Y3ICl2, 2D form | r2SCAN (remark: doubtful: the cell and its end members may not have kept one structure) | alloy formation energy referenced to the corresponding YCl and YI sheets -12.92 meV atom⁻¹
Y3I2Cl, 2D form | MACE-MPA-0 (machine-learned potential) (remark: doubtful: the cell and its end members may not have kept one structure) | alloy formation energy referenced to the corresponding YCl and YI sheets -1.715 meV atom⁻¹